A Hf atom (bonded to 1 F at 2.02 Å and 5 O at 2.02 to 2.19 Å; bonded to the added F; 3.1 Å into the monoclinic HfO2(010) from the electrode's outer plane) at F on O's site (1.6 Å into the monoclinic HfO2(010) from the electrode's outer plane) in a stack of monoclinic HfO2(010) between TiN(001) electrodes with 7.5 more O per nm² was studied in PBEsol ΔSCF on r²SCAN geometries (remark: atoms' shifts narrowly missed their lab check; one small model of the interface; the oxide's binding energies are probably too high), where its difference of the Hf 4f binding energy from that of gaseous HfF4 (the solid's counted from the Fermi level, and the gas's from the vacuum level) equals -8.53 eV.